{"formula": "the product complex of the gas-phase ligand exchange Ni(CH2CHCH2)2 + SiH2Cl2 → Ni(CH2CHCH2)Cl + SiH2ClCH2CHCH2", "case": "singlet", "xc": "r2SCAN-D4//ωB97X-D3(BJ)", "remark": "not checked against measurements", "ΔH_298 with respect to the isolated reactants [kJ/mol]": -29.5}
{"formula": "the product complex of the gas-phase silylation Cu(acac)2 + SiH4 → Cu(SiH3)(acac) + Hacac", "case": "doublet; Hacac: acetylacetone (enol), acac: acetylacetonate", "xc": "PW6B95-D3(BJ)//ωB97X-D3(BJ)", "remark": "not checked against measurements", "ΔH_298 with respect to the isolated reactants [kJ/mol]": 69.8}
{"formula": "the product complex of the gas-phase protolysis RuCp2 + HI → RuCpI + CpH", "case": "singlet", "xc": "PBE0-D3(BJ)//ωB97X-D3(BJ)", "remark": "not checked against measurements", "ΔH_298 with respect to the isolated reactants [kJ/mol]": 7.7}
{"formula": "the reactant complex of the gas-phase abstraction Ru(C2H5)Cp(CO)2 + NH2 → Ru(CH3CH)Cp(CO)2 + NH3", "case": "doublet", "xc": "PBE0-D3(BJ)//ωB97X-D3(BJ)", "remark": "not checked against measurements", "ΔH_298 with respect to the isolated reactants [kJ/mol]": -10.9}
{"formula": "complex formed between MoOCl₄ and SiF(OSiH₃)₃ in the gas phase before they react to yield MoOCl₃F and SiCl(OSiH₃)₃", "case": "singlet; second reactant: a molecular model of a fluoride; surface modeled: silica", "xc": "ωB97M-V//ωB97X-D3(BJ)", "remark": "not checked against measurements", "ΔH_298 with respect to the isolated reactants [kJ/mol]": -47.7}
{"formula": "complex formed between HfCl₄ and SiF(OSiH₃)₃ in the gas phase before they react to yield HfCl₃F and SiCl(OSiH₃)₃", "case": "singlet; second reactant: a molecular model of a fluoride; surface modeled: silica", "xc": "ωB97M-V//ωB97X-D3(BJ)", "remark": "not checked against measurements", "ΔH_298 with respect to the isolated reactants [kJ/mol]": -50.0}
{"formula": "intermediate in the gas-phase exchange of ligands between NbCl₅ and AlH₃ to give NbHCl₄ and AlH₂Cl", "case": "singlet state, after bond formation but before bond cleavage", "xc": "PBE0-D3(BJ)//ωB97X-D3(BJ)", "remark": "not checked against measurements", "ΔH_298 with respect to the isolated reactants [kJ/mol]": -131.7}
{"formula": "the product complex of the gas-phase ligand exchange Ir(MeCp)(cod) + Al(CH3)3 → Ir(CH3)(cod) + Al(MeCp)(CH3)2", "case": "singlet; cod: 1,5-cyclooctadiene", "xc": "PW6B95-D3(BJ)//ωB97X-D3(BJ)", "remark": "not checked against measurements", "ΔH_298 with respect to the isolated reactants [kJ/mol]": 4.5}
{"formula": "the reactant complex of the gas-phase reaction Al(CH3CH(CH3)O)(CH3)2 + Si(OH)(OSiH3)3 → Al(CH3CH(CH3)O)(CH3)(OH) + Si(CH3)(OSiH3)3", "case": "singlet; second reactant: a molecular model of a lone silanol; surface modeled: silica", "xc": "PBE0-D3(BJ)//ωB97X-D3(BJ)", "remark": "not checked against measurements", "ΔH_298 with respect to the isolated reactants [kJ/mol]": -96.3}
{"formula": "reactant complex of the gas-phase protolysis Ir(MeCp)(cod) + CH3OH → Ir(CH3O)(cod) + MeCpH", "case": "singlet; MeCpH: 1-methylcyclopentadiene, cod: 1,5-cyclooctadiene", "xc": "ωB97M-V//ωB97X-D3(BJ)", "remark": "not checked against measurements", "ΔH_298 with respect to the isolated reactants [kJ/mol]": -29.4}
{"formula": "product complex of the gas-phase ligand exchange Nb(N(CH3)2)5 + AlH3 → NbH(N(CH3)2)4 + AlH2(N(CH3)2)", "case": "spin-zero state", "xc": "PW6B95-D3(BJ)//ωB97X-D3(BJ)", "remark": "not checked against measurements", "ΔH_298 with respect to the isolated reactants [kJ/mol]": -169.4}
{"formula": "the reactant complex of the gas-phase reaction Si(CH3)3(NHSi(CH3)3) + SiF(OH)(OSiH3)2 → Si(CH3)3(OSiF(OSiH3)2) + Si(CH3)3(NH2)", "case": "singlet; second reactant: a molecular model of a silanol beside a fluoride; surface modeled: silica", "xc": "ωB97M-V//ωB97X-D3(BJ)", "remark": "not checked against measurements", "ΔH_298 with respect to the isolated reactants [kJ/mol]": -41.3}
{"formula": "complex formed between HfCl₄ and Si(NH₂)(OSiH₃)₃ in the gas phase before they react to yield Hf(NH₂)Cl₃ and SiCl(OSiH₃)₃", "case": "singlet; second reactant: a molecular model of an amino group on oxide; surface modeled: silicon oxynitride", "xc": "r2SCAN-D4//ωB97X-D3(BJ)", "remark": "not checked against measurements", "ΔH_298 with respect to the isolated reactants [kJ/mol]": -108.5}
{"formula": "intermediate of the gas-phase ligand exchange Pt(MeCp)(CH3)3 + AlH(CH3)2 → PtH(MeCp)(CH3)2 + Al(CH3)3", "case": "singlet state, after bond formation but before bond cleavage", "xc": "ωB97M-V//ωB97X-D3(BJ)", "remark": "not checked against measurements", "ΔH_298 with respect to the isolated reactants [kJ/mol]": -23.6}
{"formula": "intermediate in the gas-phase exchange of ligands between YCl₃ and Al(CH₃)₃ to give Y(CH₃)Cl₂ and Al(CH₃)₂Cl", "case": "singlet state, after bond formation but before bond cleavage", "xc": "r2SCAN-D4//ωB97X-D3(BJ)", "remark": "not checked against measurements", "ΔH_298 with respect to the isolated reactants [kJ/mol]": -141.2}
{"formula": "reactant complex of the gas-phase abstraction Rh(C2H4)2(acac) + CH3 → Rh(CH3C(O)CHC(CH2)O)(C2H4)2 + CH4", "case": "doublet; acac: acetylacetonate", "xc": "PBE0-D3(BJ)//ωB97X-D3(BJ)", "remark": "not checked against measurements", "ΔH_298 with respect to the isolated reactants [kJ/mol]": -48.6}
{"formula": "product complex of the gas-phase protolysis Rh(Me-amd)(CO)2 + CH3OH → Rh(CH3O)(CO)2 + HMe-amd", "case": "singlet; HMe-amd: N,N'-dimethylacetamidine, Me-amd: N,N'-dimethylacetamidinate", "xc": "PW6B95-D3(BJ)//ωB97X-D3(BJ)", "remark": "not checked against measurements", "ΔH_298 with respect to the isolated reactants [kJ/mol]": -36.8}
{"formula": "reactant complex (RC) for the abstraction Al(CH₃)₃(g) + Cl(g) → Al(CH₂)(CH₃)₂(g) + HCl(g)", "case": "S = 1/2", "xc": "PBE0-D3(BJ)//ωB97X-D3(BJ)", "remark": "not checked against measurements", "ΔH_298 with respect to the isolated reactants [kJ/mol]": -202.8}
{"formula": "gas-phase adduct of Co(CO)₂(NO) with NH₃ preceding oxidative addition to form CoH(NH₂)(CO)₂(NO)", "case": "spin-zero state", "xc": "ωB97M-V//ωB97X-D3(BJ)", "remark": "not checked against measurements; spin-contaminated", "ΔH_298 with respect to the isolated reactants [kJ/mol]": -88.5}
{"formula": "the reactant complex of the gas-phase reaction HfI4 + Si(OH)(CH3)(OSiH3)2 → Hf(OSi(CH3)(OSiH3)2)I3 + HI", "case": "singlet; second reactant: a molecular model of a silanol beside a methyl; surface modeled: a low-k organosilicate", "xc": "PBE0-D3(BJ)//ωB97X-D3(BJ)", "remark": "not checked against measurements", "ΔH_298 with respect to the isolated reactants [kJ/mol]": -75.9}
{"formula": "reactant adduct in the vapor-phase ligand-exchange step Ni(CH₂CHCH₂)₂ + Zn(C₂H₅)₂ → Ni(CH₂CHCH₂)(C₂H₅) + Zn(CH₂CHCH₂)(C₂H₅)", "case": "spin-zero state", "xc": "r2SCAN-D4//ωB97X-D3(BJ)", "remark": "not checked against measurements", "ΔH_298 with respect to the isolated reactants [kJ/mol]": -21.0}
{"formula": "the reactant complex of the gas-phase reaction MoCl5 + C6H5OH → Mo(OC6H5)Cl4 + HCl", "case": "doublet; second reactant: a molecular model of a phenolic hydroxyl; surface modeled: an oxidised carbon mask, or a resist", "xc": "PBE0-D3(BJ)//ωB97X-D3(BJ)", "remark": "not checked against measurements", "ΔH_298 with respect to the isolated reactants [kJ/mol]": -46.8}
{"formula": "product complex for the gas-phase silylation reaction Hf(CH₃O)₄ + Si₂H₆ → Hf(CH₃O)₃(SiH₃) + SiH₃OCH₃", "case": "spin-zero state", "xc": "r2SCAN-D4//ωB97X-D3(BJ)", "remark": "not checked against measurements", "ΔH_298 with respect to the isolated reactants [kJ/mol]": 9.5}
{"formula": "Ga(CH₃)₃···CH₃OH precursor complex on the gas-phase protolysis pathway to Ga(CH₃O)(CH₃)₂ + CH₄", "case": "spin-zero state", "xc": "ωB97M-V//ωB97X-D3(BJ)", "remark": "not checked against measurements", "ΔH_298 with respect to the isolated reactants [kJ/mol]": -51.2}
{"formula": "reactant adduct in the vapor-phase ligand-exchange step ZrCl₄ + Al(CH₃)₃ → Zr(CH₃)Cl₃ + Al(CH₃)₂Cl", "case": "spin-zero state", "xc": "r2SCAN-D4//ωB97X-D3(BJ)", "remark": "not checked against measurements", "ΔH_298 with respect to the isolated reactants [kJ/mol]": -69.1}
{"formula": "reactant complex of the gas-phase abstraction Ru(chd)(CO)3 + Cl → Ru(cyclo[CH2CHCHCHCHCH])(CO)3 + HCl", "case": "doublet; chd: 1,3-cyclohexadiene", "xc": "PW6B95-D3(BJ)//ωB97X-D3(BJ)", "remark": "not checked against measurements", "ΔH_298 with respect to the isolated reactants [kJ/mol]": -143.6}
{"formula": "product complex for the gas-phase ligand-exchange reaction TaI₅ + AlCl₃ → TaClI₄ + AlCl₂I", "case": "spin-zero state", "xc": "ωB97M-V//ωB97X-D3(BJ)", "remark": "not checked against measurements", "ΔH_298 with respect to the isolated reactants [kJ/mol]": -98.2}
{"formula": "an intermediate of the gas-phase ligand exchange IrCl(CO)3 + AlH(CH3)2 → IrH(CO)3 + Al(CH3)2Cl", "case": "singlet, with both the old and the new bonds, off the path", "xc": "r2SCAN-D4//ωB97X-D3(BJ)", "remark": "not checked against measurements", "ΔH_298 with respect to the isolated reactants [kJ/mol]": -176.4}
{"formula": "the reactant complex of the gas-phase ligand exchange MoOF4 + SiH3N(CH3)2 → MoO(N(CH3)2)F3 + SiH3F", "case": "singlet", "xc": "PBE0-D3(BJ)//ωB97X-D3(BJ)", "remark": "not checked against measurements", "ΔH_298 with respect to the isolated reactants [kJ/mol]": -74.7}
{"formula": "reactant complex of the gas-phase ligand exchange SiHCl3 + Al(N(CH3)2)3 → SiHCl2N(CH3)2 + Al(N(CH3)2)2Cl", "case": "spin-zero state", "xc": "PBE0-D3(BJ)//ωB97X-D3(BJ)", "remark": "not checked against measurements", "ΔH_298 with respect to the isolated reactants [kJ/mol]": -42.1}
{"formula": "intermediate in the gas-phase exchange of ligands between Al(CH₃)₂Cl and AlH₃ to give AlH(CH₃)₂ and AlH₂Cl", "case": "singlet state, after bond formation but before bond cleavage", "xc": "ωB97M-V//ωB97X-D3(BJ)", "remark": "not checked against measurements", "ΔH_298 with respect to the isolated reactants [kJ/mol]": -128.9}
{"formula": "the product complex of the gas-phase reaction Ru(EtCp)(dmpd) + Si(NH2)4 → Ru(NHSi(NH2)3)(dmpd) + EtCpH", "case": "singlet; second reactant: a molecular model of an amino group; surface modeled: silicon nitride; EtCpH: 1-ethylcyclopentadiene, dmpd: 2,4-dimethylpentadienyl", "xc": "PBE0-D3(BJ)//ωB97X-D3(BJ)", "remark": "not checked against measurements", "ΔH_298 with respect to the isolated reactants [kJ/mol]": 117.3}